{"formula": "BaGa2O4", "sg": "Cc", "case": "holes", "xc": "r2SCAN + SOC", "remark": "The holes are so heavy that they may hop rather than move in bands, which the calculation assumes", "thermopower at 900 K for a doping level of 1e+18 cm⁻³ [μV K⁻¹]": 856, "thermopower at 900 K for a doping level of 1e+19 cm⁻³ [μV K⁻¹]": 657, "thermopower at 900 K for a doping level of 1e+20 cm⁻³ [μV K⁻¹]": 459, "thermopower at 900 K for a doping level of 1e+21 cm⁻³ [μV K⁻¹]": 262}
{"formula": "Li₅SbO₅", "sg": "C2/m", "case": "electron transport", "xc": "HSE06 + SOC", "thermopower at 900 K for a doping level of 1e+18 cm⁻³ [μV K⁻¹]": -561, "thermopower at 900 K for a doping level of 1e+19 cm⁻³ [μV K⁻¹]": -364, "thermopower at 900 K for a doping level of 1e+20 cm⁻³ [μV K⁻¹]": -178}
{"formula": "NbInSrBaO₆", "sg": "F-43m", "case": "holes", "xc": "r2SCAN + SOC", "thermopower at 900 K for a doping level of 1e+18 cm⁻³ [μV K⁻¹]": 859, "thermopower at 900 K for a doping level of 1e+19 cm⁻³ [μV K⁻¹]": 661, "thermopower at 900 K for a doping level of 1e+20 cm⁻³ [μV K⁻¹]": 463, "thermopower at 900 K for a doping level of 1e+21 cm⁻³ [μV K⁻¹]": 266}
{"formula": "Mg₂BaGe₂", "sg": "I4/mmm", "case": "electron transport", "xc": "HSE06 + SOC", "thermopower at 900 K for a doping level of 1e+18 cm⁻³ [μV K⁻¹]": -15, "thermopower at 900 K for a doping level of 1e+19 cm⁻³ [μV K⁻¹]": -15, "thermopower at 900 K for a doping level of 1e+20 cm⁻³ [μV K⁻¹]": -21, "thermopower at 900 K for a doping level of 1e+21 cm⁻³ [μV K⁻¹]": -68}
{"formula": "TeSe₂", "sg": "P2₁", "case": "electron transport", "xc": "r2SCAN + SOC", "remark": "The undoped crystal's own electrons and holes change the coefficient by 10 μV/K or more up to 10¹⁹ per cm³ at 900 K, and the second set's often at heavier doping and lower temperature too. Those values hang on the gap, and on giving electrons and holes the same relaxation time. r2SCAN usually makes a gap too narrow. HSE06 gives these bands a gap of 1.25 eV", "thermopower at 900 K for a doping level of 1e+18 cm⁻³ [μV K⁻¹]": -259, "thermopower at 900 K for a doping level of 1e+19 cm⁻³ [μV K⁻¹]": -486, "thermopower at 900 K for a doping level of 1e+20 cm⁻³ [μV K⁻¹]": -302, "thermopower at 900 K for a doping level of 1e+21 cm⁻³ [μV K⁻¹]": -124}
{"formula": "VLiCs₂S₄", "sg": "Fddd", "case": "holes", "xc": "r2SCAN + SOC", "thermopower at 900 K for a doping level of 1e+18 cm⁻³ [μV K⁻¹]": 772, "thermopower at 900 K for a doping level of 1e+19 cm⁻³ [μV K⁻¹]": 574, "thermopower at 900 K for a doping level of 1e+20 cm⁻³ [μV K⁻¹]": 376, "thermopower at 900 K for a doping level of 1e+21 cm⁻³ [μV K⁻¹]": 184}
{"formula": "Re4Si7", "sg": "Cm", "case": "holes", "xc": "r2SCAN + SOC", "remark": "The undoped crystal's own electrons and holes change the coefficient by 10 μV/K or more up to 10¹⁹ per cm³ at 300 K, up to 10²⁰ at 600 K and up to 10²⁰ at 900 K, and the second set's often at heavier doping and lower temperature too. Those values, of which some even have their sign reversed, hang on the overlap, and on giving electrons and holes the same relaxation time. HSE06 gives these bands a gap of 0.25 eV", "thermopower at 900 K for a doping level of 1e+18 cm⁻³ [μV K⁻¹]": -11, "thermopower at 900 K for a doping level of 1e+19 cm⁻³ [μV K⁻¹]": -6, "thermopower at 900 K for a doping level of 1e+20 cm⁻³ [μV K⁻¹]": 38, "thermopower at 900 K for a doping level of 1e+21 cm⁻³ [μV K⁻¹]": 53}
{"formula": "MoCaSr₂O₆", "sg": "P2₁/c", "case": "holes", "xc": "r2SCAN + SOC", "remark": "The holes are so heavy that they may hop rather than move in bands, which the calculation assumes", "thermopower at 900 K for a doping level of 1e+18 cm⁻³ [μV K⁻¹]": 906, "thermopower at 900 K for a doping level of 1e+19 cm⁻³ [μV K⁻¹]": 708, "thermopower at 900 K for a doping level of 1e+20 cm⁻³ [μV K⁻¹]": 510, "thermopower at 900 K for a doping level of 1e+21 cm⁻³ [μV K⁻¹]": 312}
{"formula": "baylissite (K₂Mg(CO₃)₂·4H₂O)", "case": "electron transport", "xc": "r2SCAN + SOC", "thermopower at 900 K for a doping level of 1e+18 cm⁻³ [μV K⁻¹]": -569, "thermopower at 900 K for a doping level of 1e+19 cm⁻³ [μV K⁻¹]": -371, "thermopower at 900 K for a doping level of 1e+20 cm⁻³ [μV K⁻¹]": -183}
{"formula": "AgErS₂", "sg": "I4₁md", "case": "electron transport", "xc": "r2SCAN + SOC", "thermopower at 900 K for a doping level of 1e+18 cm⁻³ [μV K⁻¹]": -506, "thermopower at 900 K for a doping level of 1e+19 cm⁻³ [μV K⁻¹]": -315, "thermopower at 900 K for a doping level of 1e+20 cm⁻³ [μV K⁻¹]": -167, "thermopower at 900 K for a doping level of 1e+21 cm⁻³ [μV K⁻¹]": -129}
{"formula": "rock-salt CsH", "case": "electron transport", "xc": "HSE06 + SOC", "thermopower at 900 K for a doping level of 1e+18 cm⁻³ [μV K⁻¹]": -657, "thermopower at 900 K for a doping level of 1e+19 cm⁻³ [μV K⁻¹]": -459, "thermopower at 900 K for a doping level of 1e+20 cm⁻³ [μV K⁻¹]": -265, "thermopower at 900 K for a doping level of 1e+21 cm⁻³ [μV K⁻¹]": -101}
{"formula": "1T-HfSe₂", "case": "holes", "xc": "r2SCAN + SOC", "remark": "The undoped crystal's own electrons and holes change the coefficient by 10 μV/K or more up to 10¹⁸ per cm³ at 600 K and up to 10¹⁹ at 900 K, and the second set's often at heavier doping and lower temperature too. Those values hang on the gap, and on giving electrons and holes the same relaxation time. r2SCAN usually makes a gap too narrow. HSE06 gives these bands a gap of 0.96 eV", "thermopower at 900 K for a doping level of 1e+18 cm⁻³ [μV K⁻¹]": 39, "thermopower at 900 K for a doping level of 1e+19 cm⁻³ [μV K⁻¹]": 332, "thermopower at 900 K for a doping level of 1e+20 cm⁻³ [μV K⁻¹]": 247, "thermopower at 900 K for a doping level of 1e+21 cm⁻³ [μV K⁻¹]": 93}
{"formula": "CuTe₂Br", "sg": "P2₁/c", "case": "holes", "xc": "HSE06 + SOC", "thermopower at 900 K for a doping level of 1e+18 cm⁻³ [μV K⁻¹]": 692, "thermopower at 900 K for a doping level of 1e+19 cm⁻³ [μV K⁻¹]": 552, "thermopower at 900 K for a doping level of 1e+20 cm⁻³ [μV K⁻¹]": 356, "thermopower at 900 K for a doping level of 1e+21 cm⁻³ [μV K⁻¹]": 165}
{"formula": "HfNCl", "sg": "R-3m", "case": "holes", "xc": "HSE06 + SOC", "thermopower at 900 K for a doping level of 1e+18 cm⁻³ [μV K⁻¹]": 655, "thermopower at 900 K for a doping level of 1e+19 cm⁻³ [μV K⁻¹]": 458, "thermopower at 900 K for a doping level of 1e+20 cm⁻³ [μV K⁻¹]": 265, "thermopower at 900 K for a doping level of 1e+21 cm⁻³ [μV K⁻¹]": 114}
{"formula": "CdCs₄Sb₂Cl₁₂", "sg": "R-3m", "case": "holes", "xc": "HSE06 + SOC", "thermopower at 900 K for a doping level of 1e+18 cm⁻³ [μV K⁻¹]": 720, "thermopower at 900 K for a doping level of 1e+19 cm⁻³ [μV K⁻¹]": 522, "thermopower at 900 K for a doping level of 1e+20 cm⁻³ [μV K⁻¹]": 323, "thermopower at 900 K for a doping level of 1e+21 cm⁻³ [μV K⁻¹]": 122}
{"formula": "RhLiO₂", "sg": "Fd-3m", "case": "holes", "xc": "r2SCAN + SOC", "remark": "The undoped crystal's own electrons and holes change the coefficient by 10 μV/K or more up to 10¹⁸ per cm³ at 900 K, and the second set's often at heavier doping and lower temperature too. Those values hang on the gap, and on giving electrons and holes the same relaxation time. r2SCAN usually makes a gap too narrow. HSE06 gives these bands a gap of 3.38 eV; The holes are so heavy that they may hop rather than move in bands, which the calculation assumes", "thermopower at 900 K for a doping level of 1e+18 cm⁻³ [μV K⁻¹]": 929, "thermopower at 900 K for a doping level of 1e+19 cm⁻³ [μV K⁻¹]": 750, "thermopower at 900 K for a doping level of 1e+20 cm⁻³ [μV K⁻¹]": 552, "thermopower at 900 K for a doping level of 1e+21 cm⁻³ [μV K⁻¹]": 354}
{"formula": "TaP", "sg": "I4₁md", "case": "electron transport", "xc": "HSE06 + SOC", "thermopower at 900 K for a doping level of 1e+18 cm⁻³ [μV K⁻¹]": -20, "thermopower at 900 K for a doping level of 1e+19 cm⁻³ [μV K⁻¹]": -23, "thermopower at 900 K for a doping level of 1e+20 cm⁻³ [μV K⁻¹]": -52, "thermopower at 900 K for a doping level of 1e+21 cm⁻³ [μV K⁻¹]": -111}
{"formula": "Sr₂CaAs₂O₈", "sg": "R-3m", "case": "electron transport", "xc": "HSE06 + SOC", "thermopower at 900 K for a doping level of 1e+18 cm⁻³ [μV K⁻¹]": -523, "thermopower at 900 K for a doping level of 1e+19 cm⁻³ [μV K⁻¹]": -327, "thermopower at 900 K for a doping level of 1e+20 cm⁻³ [μV K⁻¹]": -147}
{"formula": "Bi₂Ge₃O₉", "sg": "P6₃/m", "case": "holes", "xc": "r2SCAN + SOC", "thermopower at 900 K for a doping level of 1e+18 cm⁻³ [μV K⁻¹]": 702, "thermopower at 900 K for a doping level of 1e+19 cm⁻³ [μV K⁻¹]": 504, "thermopower at 900 K for a doping level of 1e+20 cm⁻³ [μV K⁻¹]": 308, "thermopower at 900 K for a doping level of 1e+21 cm⁻³ [μV K⁻¹]": 127}
{"formula": "SrSb2", "sg": "P21/m", "case": "holes", "xc": "r2SCAN + SOC", "remark": "The undoped crystal's own electrons and holes change the coefficient by 10 μV/K or more up to 10¹⁹ per cm³ at 300 K, up to 10²⁰ at 600 K and up to 10²⁰ at 900 K, and the second set's often at heavier doping and lower temperature too. Those values, of which some even have their sign reversed, hang on the gap, and on giving electrons and holes the same relaxation time. r2SCAN usually makes a gap too narrow. HSE06 gives these bands a gap of 0.07 eV", "thermopower at 900 K for a doping level of 1e+18 cm⁻³ [μV K⁻¹]": -50, "thermopower at 900 K for a doping level of 1e+19 cm⁻³ [μV K⁻¹]": -43, "thermopower at 900 K for a doping level of 1e+20 cm⁻³ [μV K⁻¹]": 25, "thermopower at 900 K for a doping level of 1e+21 cm⁻³ [μV K⁻¹]": 65}
{"formula": "BaCa2Sb2", "sg": "P-3m1", "case": "holes", "xc": "r2SCAN + SOC", "thermopower at 900 K for a doping level of 1e+18 cm⁻³ [μV K⁻¹]": 732, "thermopower at 900 K for a doping level of 1e+19 cm⁻³ [μV K⁻¹]": 543, "thermopower at 900 K for a doping level of 1e+20 cm⁻³ [μV K⁻¹]": 349, "thermopower at 900 K for a doping level of 1e+21 cm⁻³ [μV K⁻¹]": 174}
{"formula": "ordered HfSe₀.₅S₁.₅", "sg": "P-3m1", "case": "electron transport", "xc": "HSE06 + SOC", "thermopower at 900 K for a doping level of 1e+18 cm⁻³ [μV K⁻¹]": -683, "thermopower at 900 K for a doping level of 1e+19 cm⁻³ [μV K⁻¹]": -487, "thermopower at 900 K for a doping level of 1e+20 cm⁻³ [μV K⁻¹]": -305, "thermopower at 900 K for a doping level of 1e+21 cm⁻³ [μV K⁻¹]": -167}
{"formula": "SnAuLa", "sg": "P6₃mc", "case": "electron transport", "xc": "r2SCAN + SOC", "remark": "The undoped crystal's own electrons and holes change the coefficient by 10 μV/K or more up to 10²¹ per cm³ at 300 K, up to 10²¹ at 600 K and up to 10²¹ at 900 K, and the second set's often at heavier doping and lower temperature too. Those values, of which some even have their sign reversed, hang on the overlap, and on giving electrons and holes the same relaxation time. r2SCAN can close a real gap", "thermopower at 900 K for a doping level of 1e+18 cm⁻³ [μV K⁻¹]": 5, "thermopower at 900 K for a doping level of 1e+19 cm⁻³ [μV K⁻¹]": 3, "thermopower at 900 K for a doping level of 1e+20 cm⁻³ [μV K⁻¹]": -14, "thermopower at 900 K for a doping level of 1e+21 cm⁻³ [μV K⁻¹]": -97}
{"formula": "NH₄VO₂(SO₄)·3H₂O", "sg": "P2₁", "case": "electron transport", "xc": "r2SCAN + SOC", "remark": "The electrons are so heavy that they may hop rather than move in bands, which the calculation assumes", "thermopower at 900 K for a doping level of 1e+18 cm⁻³ [μV K⁻¹]": -801, "thermopower at 900 K for a doping level of 1e+19 cm⁻³ [μV K⁻¹]": -603, "thermopower at 900 K for a doping level of 1e+20 cm⁻³ [μV K⁻¹]": -404, "thermopower at 900 K for a doping level of 1e+21 cm⁻³ [μV K⁻¹]": -199}
{"formula": "tetragonal InTlSe₂", "case": "holes", "xc": "HSE06 + SOC", "thermopower at 900 K for a doping level of 1e+18 cm⁻³ [μV K⁻¹]": 514, "thermopower at 900 K for a doping level of 1e+19 cm⁻³ [μV K⁻¹]": 354, "thermopower at 900 K for a doping level of 1e+20 cm⁻³ [μV K⁻¹]": 169}
{"formula": "InLaOSe₂", "sg": "P4/nmm", "case": "holes", "xc": "r2SCAN + SOC", "remark": "The undoped crystal's own electrons and holes change the coefficient by 10 μV/K or more up to 10¹⁸ per cm³ at 900 K, and the second set's often at heavier doping and lower temperature too. Those values hang on the gap, and on giving electrons and holes the same relaxation time. r2SCAN usually makes a gap too narrow. HSE06 gives these bands a gap of 1.59 eV", "thermopower at 900 K for a doping level of 1e+18 cm⁻³ [μV K⁻¹]": 579, "thermopower at 900 K for a doping level of 1e+19 cm⁻³ [μV K⁻¹]": 467, "thermopower at 900 K for a doping level of 1e+20 cm⁻³ [μV K⁻¹]": 280, "thermopower at 900 K for a doping level of 1e+21 cm⁻³ [μV K⁻¹]": 137}
{"formula": "Ag2CdO4", "sg": "I41/amd", "case": "electrons", "xc": "r2SCAN + SOC", "remark": "The undoped crystal's own electrons and holes change the coefficient by 10 μV/K or more up to 10¹⁸ per cm³ at 600 K and up to 10¹⁹ at 900 K, and the second set's often at heavier doping and lower temperature too. Those values hang on the gap, and on giving electrons and holes the same relaxation time. r2SCAN usually makes a gap too narrow. HSE06 gives these bands a gap of 1.99 eV", "thermopower at 900 K for a doping level of 1e+18 cm⁻³ [μV K⁻¹]": -235, "thermopower at 900 K for a doping level of 1e+19 cm⁻³ [μV K⁻¹]": -407, "thermopower at 900 K for a doping level of 1e+20 cm⁻³ [μV K⁻¹]": -372, "thermopower at 900 K for a doping level of 1e+21 cm⁻³ [μV K⁻¹]": -184}
{"formula": "Ir₃Ge₇", "sg": "Im-3m", "case": "electron transport", "xc": "r2SCAN + SOC", "remark": "The undoped crystal's own electrons and holes change the coefficient by 10 μV/K or more up to 10²⁰ per cm³ at 300 K, up to 10²¹ at 600 K and up to 10²¹ at 900 K, and the second set's often at heavier doping and lower temperature too. Those values, of which some even have their sign reversed, hang on the overlap, and on giving electrons and holes the same relaxation time. HSE06 gives these bands no gap", "thermopower at 900 K for a doping level of 1e+18 cm⁻³ [μV K⁻¹]": 33, "thermopower at 900 K for a doping level of 1e+19 cm⁻³ [μV K⁻¹]": 32, "thermopower at 900 K for a doping level of 1e+20 cm⁻³ [μV K⁻¹]": 28, "thermopower at 900 K for a doping level of 1e+21 cm⁻³ [μV K⁻¹]": -25}
{"formula": "In₃GeO₆", "sg": "Cmc2₁", "case": "holes", "xc": "r2SCAN + SOC", "remark": "The undoped crystal's own electrons and holes change the coefficient by 10 μV/K or more up to 10²¹ per cm³ at 300 K, up to 10²¹ at 600 K and up to 10²¹ at 900 K, and the second set's often at heavier doping and lower temperature too. Those values, of which some even have their sign reversed, hang on the overlap, and on giving electrons and holes the same relaxation time. r2SCAN can close a real gap. HSE06 gives these bands no gap", "thermopower at 900 K for a doping level of 1e+18 cm⁻³ [μV K⁻¹]": -2, "thermopower at 900 K for a doping level of 1e+19 cm⁻³ [μV K⁻¹]": -2, "thermopower at 900 K for a doping level of 1e+20 cm⁻³ [μV K⁻¹]": -2, "thermopower at 900 K for a doping level of 1e+21 cm⁻³ [μV K⁻¹]": -6}
{"formula": "Ca₃GeN₃", "sg": "R-3", "case": "electron transport", "xc": "HSE06 + SOC", "thermopower at 900 K for a doping level of 1e+18 cm⁻³ [μV K⁻¹]": -599, "thermopower at 900 K for a doping level of 1e+19 cm⁻³ [μV K⁻¹]": -407, "thermopower at 900 K for a doping level of 1e+20 cm⁻³ [μV K⁻¹]": -215, "thermopower at 900 K for a doping level of 1e+21 cm⁻³ [μV K⁻¹]": -61}
{"formula": "ErS₂", "sg": "P4/nmm", "case": "electron transport", "xc": "r2SCAN + SOC", "remark": "The undoped crystal's own electrons and holes change the coefficient by 10 μV/K or more up to 10²¹ per cm³ at 300 K, up to 10²¹ at 600 K and up to 10²¹ at 900 K, and the second set's often at heavier doping and lower temperature too. Those values, of which some even have their sign reversed, hang on the overlap, and on giving electrons and holes the same relaxation time. r2SCAN can close a real gap", "thermopower at 900 K for a doping level of 1e+18 cm⁻³ [μV K⁻¹]": 1, "thermopower at 900 K for a doping level of 1e+19 cm⁻³ [μV K⁻¹]": 1, "thermopower at 900 K for a doping level of 1e+20 cm⁻³ [μV K⁻¹]": 1, "thermopower at 900 K for a doping level of 1e+21 cm⁻³ [μV K⁻¹]": 2}
{"formula": "Al₂Mg₂BaN₄", "sg": "Cm", "case": "holes", "xc": "r2SCAN + SOC", "thermopower at 900 K for a doping level of 1e+18 cm⁻³ [μV K⁻¹]": 785, "thermopower at 900 K for a doping level of 1e+19 cm⁻³ [μV K⁻¹]": 587, "thermopower at 900 K for a doping level of 1e+20 cm⁻³ [μV K⁻¹]": 390, "thermopower at 900 K for a doping level of 1e+21 cm⁻³ [μV K⁻¹]": 206}